| Crystal | Symmetry | System | Functional | Vacuum work function [eV] |
|---|---|---|---|---|
| (10-10)-oriented Sc3RuCo2Sn3 surface | P-62m | 12.8 Å thick film | vdW-DF2 | 3.71 |
| (10-10)-oriented Hf3Rh2NiGa3 surface | P-62m | 12.3 Å thick film | HSE06 | 3.99 |
| (110)-oriented Sc5AuAl4 surface | P4/mmm | 9.5 Å thick film | r2SCAN | 3.60 |
| Co3CuAl4 | P2/m | (110) surface, 9.2 Å film | r2SCAN | 4.63 |
| Mn2Hg5 | - | (100)-oriented slab, roughly 10 Å in thickness, outermost Hg sites occupied by Ag | HSE06 | 4.16 |
| (001)-oriented Au5Ag6Zn surface | Immm | 6.0 Å thick film | BEEF-vdW | 4.80 |
| (001)-oriented CaIn2Ir4Sn4 surface | I-42m | 4.8 Å thick film | optB88-vdW | 4.62 |
| (100)-oriented YOs2Si2 surface | I4/mmm | 8.2 Å thick film | PBEsol | 4.58 |
| (110)-oriented IrCoGe2 surface | Fm-3m | 4.2 Å thick film | optB86b-vdW+SOC | 5.12 |
| (110)-oriented Mg2PtSn surface | P4/mmm | 8.9 Å thick film | LDA | 3.90 |
| (101)-oriented AgF2 surface | I4/mcm | 6.1 Å thick film | r2SCAN | 7.11 |
| ZrTa5Mo6 | Immm | (001) surface, 13.6 Å film | HSE03 | 4.77 |
| (11-20)-oriented IrCo4Ag3 surface | P3m1 | 6.7 Å thick film | PBEsol | 4.48 |
| (10-11)-oriented LaAg8Te6 surface | R-3 | 12.6 Å thick film | PBEsol | 5.18 |
| Ba2AuSe | Cmcm | (100) surface, 11.3 Å film | HISS | 2.38 |
| (100)-oriented LaPdZnGe2 surface | I-4m2 | 8.4 Å thick film | r2SCAN+SOC | 3.86 |